First-principles data

[MACE-MPA-0 (machine-learned potential)] Zr3CN2 (space group C2/m): cell volume per atom = 12.5 Å^3/atom
[HSE06@PBE] InB5N3Sb3 (space group C2): calculated VBM–CBM gap = 0.84 eV
[DFT-PBEsol] CdMgCl4, two-dimensional crystal, uniaxially strained in-plane by +2%, normal to a shortest lattice vector: lateral strain ε_lat (in-plane) = -0.559 %
[rVV10] Si7C9 (space group Pmm2), at 0.5 GPa: cell volume per atom = 13.7 Å^3/atom
[DFT-r2SCAN] NiPtCo2Si4 (space group Pm), +2.4% [010] uniaxial strain: calculated VBM–CBM gap = 0.00 eV
[LAK] SnTiBa2O6 (space group P4/mmm), +3% [110] uniaxial strain: strain energy = 9.471 meV per atom, uniaxial tensile stress (negative in compression) = 7.739 GPa
[DFT-PBE] Ir3Fe (space group Pm-3m) (remark: not the ground state): cell volume per atom = 14.0 Å^3/atom
[MACE-MPA-0 (machine-learned potential)] TiZrBa2O6 (space group P4/mmm), +1% [001] uniaxial strain: strain energy = 1.027 meV per atom, uniaxial tensile stress (negative in compression) = 2.269 GPa
[DFT (LDA)] Sn3GeS4 (space group Cm) (remark: without LO-TO splitting): top zone-centre optical mode = 284 cm-1
[MACE-MPA-0 (machine-learned potential)] VNiLa2O6 (space group P4/mmm): lowest ω_opt(Γ) (< 0 if imaginary) = -57.31 cm-1
[GFN1-xTB (tight binding)] zinc-blende AlP (space group F-43m), -0.8% biaxial strain in the (001) plane (remark: without LO-TO splitting): top zone-centre optical mode = 375 cm-1 [observed: unstrained AlP (sphalerite, F-43m): zone-centre TO phonon = 439 cm⁻¹ (298 K)]
[DFT-HSE06] ZnCdO2 (space group P-4m2): calculated VBM–CBM gap = 1.45 eV
[DFT-PBE] HfTiPb2O6 (space group Pmm2): calculated min. direct gap = 2.436 eV
[DFT (LDA)] InCl3, two-dimensional crystal (remark: doubtful): hole eff. mass (directional harmonic avg.) = 1.366 m0
[PET-OMat-S (machine-learned potential)] SnGeSeTe (space group P4mm): ΔEf = -0.26 eV/atom
[DFT-r2SCAN] WSi3C4 (space group P3m1), (0001) biaxial strain, ε = +2.25%: cell parameter a = 3.162 Å, c lattice constant = 20.99 Å, crystal density = 5.777 g/cm3, average nearest-neighbor distance = 1.924 Å, shortest Si–neighbor distance in the first coordination shell = 1.889 Å, d_max from Si to its first coordination shell = 1.925 Å
[AM05] Co3PtSi4 (space group R3) (remark: doubtful: it includes the strain energy of another functional's geometry): ΔEf = -0.64 eV/atom
[SevenNet-l3i5 (machine-learned potential)] Zn2GaSc3O8 (space group Cm): lowest ω_opt(Γ) (< 0 if imaginary) = 92.52 cm-1
[MACE-MPA-0+D3(BJ) (machine-learned potential)] ZrSiTe (space group P4/nmm): elastic stiffness coefficient c44 = 81.11 GPa, Poisson's ratio (Voigt–Reuss–Hill average) = 0.211, longitudinal acoustic velocity (polycrystalline average) = 5.567 km/s, transverse sound velocity vt of the polycrystalline aggregate = 3.369 km/s, Debye temperature derived from elastic moduli = 406.0 K
[DFT-PBE] Ta3VC4 (space group C2/m), on the lattice of Ta3NbC4: average nearest-neighbor distance = 2.210 Å, average distance from the V site to its 6 nearest neighbors = 2.218 Å
[DFT-PBEsol] MgZnO2 (space group R-3m), -1% uniaxial strain along [0001]: strain energy = 0.858 meV per atom, uniaxial tensile stress (negative in compression) = -2.705 GPa
[LAK] Ti2CN (space group P4/mmm), at 8 GPa: N(E) within ~0.2 eV of EF = 0.299 states/eV per atom, average vF = 6.399 10⁵ m/s
[rigid-ion Morse (force field)] GeSiO4 (space group Cmmm), +1% [001] uniaxial strain: lowest ω_opt(Γ) (< 0 if imaginary) = 157.3 cm-1
[DFT (LDA)] Al2PAs (space group Pmn21), (001) biaxial strain, ε = +0.8%: calculated min. direct gap = 1.563 eV